[DFT (PBEsol)] NiCo5Fe2 (I4/mmm, tetragonal), V_Ni[0], supercell of 32 atoms: net magnetic moment of the simulation cell (spin only) = 54.23 μ_B, maximum site-projected spin moment = 2.601 μ_B
[vdW-DF-C09] Ga3Zr2Mg3 (Pmmm, orthorhombic), V_Zr[0], supercell of 32 atoms: D(E) averaged from about 0.4 eV below to about 0.4 eV above EF = 0.370 states/eV per atom
[HSE06 hybrid DFT] SnZnMnSe4 (Imma, orthorhombic), Se_i[0], relative to the pure elements, supercell of 28 atoms (remark: doubtful: it includes the strain energy of another functional's geometry): ΔEf = 2.02 eV
[SCAN] In3Al5Hg2Sb8Te2 (Pm, monoclinic): calculated energy band gap = 0.46 eV
[rVV10] SnZnCu2O4 (Pmm2, orthorhombic), Al_Zn, 1/4 substitution (remark: doubtful: the cells may be in different spin or electronic states, so their differences needn't come from the stated change): ΔE_sub = -3.02 eV
[PBEsol+D3(BJ)] AlGaS2Se (Cm, monoclinic): calculated Eg^dir = 1.912 eV
[DFT (PBEsol)] Si5C (P2/m), As substituting for C, 1 in 4: D(E) averaged from about 0.4 eV below to about 0.4 eV above EF = 0.103 states/eV per atom
[DFT (PBEsol)] Ti3InN (R-3m), Pb substituting for Ti, 1 in 21: lattice parameter along the a axis = 5.983 Å, c lattice constant = 7.244 Å, ⟨dNN⟩ (dopant site, 2-fold coordination) = 2.614 Å, ΔV_atom/V_atom = 2.771 %
[HSE06 hybrid DFT] CdAl2S3Se (P1), Br substituting for Se, 1 in 5 (remark: doubtful: it includes the strain energy of another functional's geometry): ΔE_sub = 2.02 eV
[r²SCAN+D4] AlCu2Ca (P6_3/mmc, hexagonal), Cu_Al[0], supercell of 32 atoms: D(E) averaged from about 0.4 eV below to about 0.4 eV above EF = 0.422 states/eV per atom
[DFT-LDA] ZrIn3Y3Te8 (R-3m, rhombohedral), La_Y, 1/6 substitution: calculated ε(lowest unoccupied) − ε(highest occupied) = 0.000 eV
[PET-OMat-S (machine-learned potential)] NiN2S2 (C2/m, monoclinic), V_Ni[0], relative to the pure elements, supercell of 35 atoms (remark: doubtful: it includes the strain energy of another functional's geometry): ΔEf = 2.58 eV
[TM] Cu2NiTi(100) (P4/nmm, tetragonal), 9.2 Å thick layer: D(E) averaged from about 0.2 eV below to about 0.2 eV above EF = 0.711 states/eV per atom
[HSE12] PdTeI (P42/mmc), (001) surface, 11.2 Å film: calculated energy band gap = 0.49 eV
[DFT (PBEsol)] Al2Mo3Ti3(10-10) (R32, rhombohedral), 4.1 Å thick layer: surface energy per unit area = 2.27 J/m2
[r2SCAN meta-GGA] SnRh2 (Pnma, orthorhombic): D(E) averaged from about 0.4 eV below to about 0.4 eV above EF = 0.687 states/eV per atom